With r²SCAN, we obtain for SrNiSn2 (Cmcm) a magnetization M of 0.00 μB/atom.

With r2SCAN+rVV10, we obtain for LiGeBr3 (Pna21) a magnetization M of 0.00 μB/atom.